Simulation summary

compound	symmetry	method	mean distance from the Ir site to its 13 nearest neighbours [Å]
PdIrGe2	P21	PBEsol	2.819